Q: What does DFT-HSE06 give for Mg2Si [P63/mmc]?
A: The electronic density of states near the Fermi level (within about 0.2 eV) is 0.378 states/eV per atom.

Q: What does rVV10 give for hexagonal cobalt silicide (Co3Si) [#194] (uniaxial strain ∥ [0001]: -2.4%)?
A: The electronic density of states near the Fermi level (within about 0.2 eV) is 1.192 states/eV per atom, the E(ε) − E(0) is 8.305 meV atom⁻¹ and the uniaxial stress σ (positive in tension) is -10.25 GPa.

Task: estimate the SCAN result for LaOsSi3 [I4mm] (-3% biaxial strain in the (001) plane, other dimensions held).
Answer: electronic density of states near the Fermi level (within about 0.2 eV) 0.342 states/eV per atom, E(ε) − E(0) 32.10 meV atom⁻¹ and ⟨σ_∥⟩ (tension positive) -10.09 GPa

Task: estimate the r²SCAN+SOC result for orthorhombic intermetallic PdZn3 [#63].
Answer: electronic density of states near the Fermi level (within about 0.2 eV) 0.281 states/eV per atom

Q: What does r²SCAN+rVV10 give for monoclinic ordered MnS0.25Se0.75 [#8] (same cell size and shape as Zn4SSe3)?
A: The electronic density of states near the Fermi level (within about 0.2 eV) is 0.191 states/eV per atom, the spin polarization near the Fermi level is -56.31 % and the maximum atom-resolved spin moment is 4.421 μ_B.

Task: estimate the HSEsol result for tetragonal BaPt2BAs [#107].
Answer: electronic density of states near the Fermi level (within about 0.2 eV) 0.272 states/eV per atom

Task: estimate the DFT-PBEsol result for tetragonal intermetallic SrAgZn [#129].
Answer: electronic density of states near the Fermi level (within about 0.2 eV) 0.563 states/eV per atom, Voigt–Reuss–Hill shear modulus 15.27 GPa, E_VRH 40.47 GPa, elastic constant C11 62.86 GPa, elastic constant C12 21.30 GPa and elastic constant C13 32.17 GPa

Q: What does DFT-HSE06 give for trigonal intermetallic Pt2Au [#164]?
A: The electronic density of states near the Fermi level (within about 0.2 eV) is 0.839 states/eV per atom and the mean carrier speed at the Fermi energy is 5.673 10⁵ m/s.